CdO (space group I4/m), (101) surface, 10.4 Å film | DFT-LDA | E_vac − E_VBM: 5.95 eV
NbReS4 (space group #2), 2D form, layer number N = 1 | MVS | E_vac − E_VBM: 6.34 eV
Cd3Se2Te (space group #44), (010) facet, 19.8 Å thick | r2SCAN meta-GGA | E_vac − E_VBM: 5.62 eV
Pb5SnS6 (space group #10), (110) facet, 7.2 Å thick | GGA-PBEsol | E_vac − E_VBM: 5.00 eV
RbErO2 (space group R-3m), (11-20) surface, 5.2 Å film | GGA-PBEsol | E_vac − E_VBM: 2.60 eV
W2S3Te (space group #12), 2D form, 2 monolayers | BEEF-vdW | E_vac − E_VBM: 4.55 eV
Sn2SSe3 (space group #8), 2D form, 2 monolayers | PBEsol+D3 (remark: doubtful) | E_vac − E_VBM: 6.00 eV
ZrS2Br2, antimony atom occupying a sulfur lattice site (site 1 of 2) in a sheet, with 8.33% antimony | HSE06 hybrid DFT (remark: doubtful) | E_vac − E_VBM: 6.03 eV